Calculated properties

crystal & space group & system & functional & remark & defect formation energy [eV] \\
\hline
rhombohedral BiFeO3 & R3c & neutral Bi vacancy, 30-atom cell, from the pure elements & GGA-PBE & - & 3.57 \\
SiC & I-4m2 & neutral Si vacancy, under +1% of biaxial strain in the (001) plane, 32-atom cell, Si-rich & GGA-PBE & - & 7.57 \\
GeSiN2O & Cm & neutral N vacancy (next to 2 Ge and 1 Si), 30-atom cell, from the pure elements & r²SCAN & doubtful: it includes the strain energy of another functional's geometry & 3.92 \\
Ti$_4$Nb$_3$Al$_9$ & P4/mmm, tetragonal & neutral titanium-on-niobium antisite defect (site 1 of 2), 32-atom supercell, referenced to the pure elements & LAK & doubtful: it includes the strain energy of another functional's geometry & -0.21 \\
hexagonal InGaO3 & P63/mmc & neutral Ga-on-In antisite, 30-atom cell, from the pure elements & GGA-PBEsol & - & -0.32 \\
W$_3$MoSe$_5$Te$_3$ & P3m1, trigonal & neutral vacant tellurium site (site 1 of 3), 36-atom supercell, referenced to the pure elements & DFT-LDA & doubtful: it includes the strain energy of another functional's geometry & 2.43 \\
Cd$_3$ZnS$_2$Se$_2$ & R3m, rhombohedral & neutral zinc-on-cadmium antisite defect (site 1 of 3), 32-atom supercell, referenced to the pure elements & GGA-PBEsol & - & -0.17 \\
Ti$_8$C$_5$ & R$\bar{3}$m, rhombohedral & neutral boron interstitial defect, in the titanium-rich limit, using a cell of 26 atoms & GGA-PBE & - & -0.39 \\
BiSb$_3$Se$_2$Te$_4$ & Cm, monoclinic & neutral vacant tellurium site (site 4 of 4), 30-atom supercell, referenced to the pure elements & PET-MAD-S 1.6+D3(BJ) (machine-learned potential) & - & 1.85 \\
Ga$_2$AsSb & R3m, rhombohedral & neutral vacant gallium site (next to 4 As), 32-atom supercell, referenced to the pure elements & PET-OMAD-S (machine-learned potential) & - & 2.77 \\
θ-Al2O3 & C2/m & neutral O vacancy (site 2 of 3), 30-atom cell, O-rich & MACE-MPA-0 (machine-learned potential) & - & 7.11 \\
C15 CaPt2 & Fd-3m & neutral Pt vacancy, 24-atom cell, Ca-rich & GGA-PBE & - & 0.79 \\